Calculated properties

reaction Si2Cl6* → 2 SiCl3* on Ni-terminated δ-Ni2Si(100) (axes b < a < c) precovered with 3.8 CO per nm², periodic surface cell of 1.05 square nanometres
functional: r²SCAN+rVV10//rev-vdW-DF2
remark: the same calculation in rev-vdW-DF2 missed its lab check on clean surfaces' barriers; the layer rearranges into a higher form than its reference, and a lower one may exist; DFT didn't follow the whole path
activation barrier relative to the adsorbed reactant: 1.45 eV
TS energy vs. gas-phase reactant: 0.72 eV

reaction Rh(Cp)* → Rh(cyclo[CCHCHCHCH])* + H* on Al/Rh-terminated RhAl(110) precovered with 3.0 Cl per nm², periodic surface cell of 1.01 square nanometres
functional: rev-vdW-DF2
remark: this method missed its lab check on clean surfaces' barriers
activation barrier relative to the adsorbed reactant: 1.37 eV
reverse barrier height, E_b,rev, from products at infinite separation on the surface: 1.02 eV

the reaction CH3CCHC(CH3)O* → CH3CCHCCH3* + O* on Al/Cu-terminated θ-CuAl2(101)
functional: r²SCAN+rVV10//rev-vdW-DF2
remark: the same calculation in rev-vdW-DF2 missed its lab check; the surface itself rearranges
activation barrier relative to the adsorbed reactant: 0.79 eV

the reaction PF* → F* + P* on Al-terminated Ni2Al3(10-11)
functional: r²SCAN+rVV10//rev-vdW-DF2
remark: the same calculation in rev-vdW-DF2 missed its lab check
activation barrier relative to the adsorbed reactant: 0.47 eV

CH2CCH2O* → CHCCH2O* + H* on Co(0001)
functional: r²SCAN+rVV10//rev-vdW-DF2
remark: the same calculation in rev-vdW-DF2 missed its lab check
activation barrier relative to the adsorbed reactant: 0.42 eV

the reaction Hf(NH2)F* → Hf(HF)(NH)* on Hf/N-terminated HfN(100)
functional: optB88-vdW//rev-vdW-DF2
remark: the same calculation in rev-vdW-DF2 missed its lab check; the path's real top is probably higher; probably too high; only an estimate, as no saddle converged; a reactant or product has no intact minimum
activation barrier relative to the adsorbed reactant: 2.90 eV

reaction Al(N(CH3)2)3* → Al(N(CH3)2)2* + N(CH3)2* on Al-terminated RuAl(100) precovered with 3.1 N(CH3)2 per nm², periodic surface cell of 1.61 square nanometres
functional: RPBE//rev-vdW-DF2
remark: the layer rearranges into a higher form than its reference, and a lower one may exist; the search may have missed a lower arrangement of the layer; the reactant is unbound in this method, so this means little
activation barrier relative to the adsorbed reactant: 0.76 eV

SiH3Cl* dissociation to SiH2Cl* + H* over F-precovered (15.4 nm⁻²), Si-terminated C54-TiSi2(111), periodic surface cell of 1.36 square nanometres
functional: RPBE//rev-vdW-DF2
remark: the surface itself rearranges; the layer rearranges into a lower form than its reference; the layer has a lower arrangement that the search missed; the barrier may be too high, as the path starts above the reactants' lowest state; counts from the reactant's rearranged layer; the top may be too high, as its layer is in a higher form than the reactant's; may include a further rebuilding of the surface
activation barrier relative to the adsorbed reactant: 3.12 eV